Simulation summary

tetragonal EuOI [No. 129] by DFT (PBEsol) => f-electron excitation energy to the unoccupied bands in the Hubbard-I approximation 8.3 eV